DFT results

[VASP (PBEsol)] GaP grown at 850 °C (anion share 0.7) with Zn at a doping level of 10^18.25 cm⁻³: log10 of the holes per cm³ = 18.14, acceptor level = 0.0404 eV, log10 of the compensating charge per cm³ = 13.79, supersaturation = -0.825 eV
[VASP (PBEsol)] crystal of CuInS2 with zinc doping of 10^16 per cm³, thermally annealed at 400 °C following 950 °C growth at anion share 1 and copper share 1 under hydrogen at 10^−2 bar (remark: hydrogen from H2 or its compound with the anion, whichever gives it the lower chemical potential): log10 of the holes per cm³ = 20.70, log10 of the compensating charge per cm³ = 18.42, log10 of the solubility per cm³ = 21.29, supersaturation = -1.32 eV